{"compound": "Hf2TiNi4Ge4", "space_group": "Immm", "system": "neutral Ge vacancy (9-fold site), 33-atom cell, from the pure elements", "method": "DFT-LDA", "remark": "doubtful: it includes the strain energy of another functional's geometry", "formation energy [eV]": 2.78}
{"compound": "NbMoCr2N2", "space_group": "P4mm, #99", "system": "point defect Nb_Cr^{0} (site 2 of 2), 24 atoms per supercell, pure elements as reference", "method": "WC", "remark": "doubtful: it includes the strain energy of another functional's geometry", "formation energy [eV]": 0.06}
{"compound": "ScInAl2N4", "space_group": "P3m1, #156", "system": "point defect V_Al^{0} (site 1 of 4), 48 atoms per supercell, pure elements as reference", "method": "MACE-MPA-0 (machine-learned potential)", "remark": "doubtful: the cell, or its vacuum, may be too small for this result", "formation energy [eV]": 5.77}
{"compound": "InGa2AlP4", "space_group": "I-4", "system": "neutral In-on-Ga antisite (site 1 of 2), 40-atom cell, from the pure elements", "method": "HSE06 hybrid DFT", "remark": "doubtful: it includes the strain energy of another functional's geometry", "formation energy [eV]": 0.54}